ZrO2 in the tetragonal P42/nmc structure with Nb replacing 12.5% of the cations and N replacing 6.25% of the anions, unstressed, disorder represented by a single Zr28Nb4O60N4 quasirandom cell by r2SCAN+rVV10 -> effective coordination number (ECN) of N 2.7, average length of bonds to N 2.029 angstrom
Al0.75Sc0.25N, layered hexagonal, buckling suppressed by constraint, Ga dopant on 8.33% of cation sites, Al32Sc12Ga4N48 SQS supercell, one configuration, coherent with wurtzite (0001) at +2% biaxial strain by r2SCAN+rVV10 -> effective coordination number (ECN) of N 3.9, average length of bonds to N 1.935 angstrom
B-substituted Ga0.75Sc0.25N in the zinc blende structure, with a B cation site fraction of 8.33%, unstressed, disorder represented by a single Ga32Sc12B4N48 quasirandom cell by r2SCAN+rVV10 -> effective coordination number (ECN) of N 3.3, average length of bonds to N 1.875 angstrom
rock salt Al0.75Sc0.25N with Mg on 2.08% of the cation sites and O on 2.08% of the anion sites, stress-free, one quasi-random Al35Sc12MgN47O cell by r2SCAN+rVV10 -> effective coordination number (ECN) of N 5.8, average length of bonds to N 2.075 angstrom, effective coordination number (ECN) of O 5.8, average length of bonds to O 2.146 angstrom
Ga-substituted Al0.75Sc0.25N in the zinc blende structure, with a Ga cation site fraction of 50%, unstressed, disorder represented by a single Ga24Sc12Al12N48 quasirandom cell by r2SCAN+rVV10 -> effective coordination number (ECN) of N 3.9, average length of bonds to N 1.963 angstrom
Al0.67Sc0.33N, layered hexagonal, buckling suppressed by constraint, Gd dopant on 8.33% of cation sites, unstressed, disorder represented by a single Al28Sc16Gd4N48 quasirandom cell by r2SCAN+rVV10 -> effective coordination number (ECN) of N 4.3, average length of bonds to N 2.038 angstrom
layered h-Al0.75Sc0.25N (constrained flat) doped with 8.33 cat.% Zn and with O on 8.33% of the anion sites, unstressed, disorder represented by a single Al32Sc12Zn4N44O4 quasirandom cell by r2SCAN+rVV10 -> effective coordination number (ECN) of N 4.5, average length of bonds to N 1.994 angstrom, effective coordination number (ECN) of O 4.2, average length of bonds to O 2.035 angstrom
Mg-Ti co-doped wurtzite AlN with 16.7% Mg and 16.7% Ti on the cation sites, (0001) film, εxx = εyy = -3%, single SQS cell (Al32Mg8Ti8N48) by r2SCAN+rVV10 -> effective coordination number (ECN) of N 3.9, average length of bonds to N 1.892 angstrom
Ca-doped Al0.67Sc0.33N in the planar-constrained layered hexagonal phase (12.5% cation substitution, compensating vacancies at 4.17% of N sites), unstressed, disorder represented by a single Al26Sc16Ca6N46 quasirandom cell by r2SCAN+rVV10 -> effective coordination number (ECN) of N 4.1, average length of bonds to N 2.024 angstrom
wurtzite AlN with Mg on 25% of the cation sites and Zr on 25% of the cation sites, with the dopants filling adjacent basal planes in turn, stress-free, Al24Mg12Zr12N48 cell by r2SCAN+rVV10 -> effective coordination number (ECN) of N 3.9, average length of bonds to N 1.986 angstrom
sphalerite-type AlN with Zn and Si occupying 4.17% and 4.17% of the cation sublattice, respectively, unstressed, disorder represented by a single Al44Zn2Si2N48 quasirandom cell by r2SCAN+rVV10 -> effective coordination number (ECN) of N 3.9, average length of bonds to N 1.884 angstrom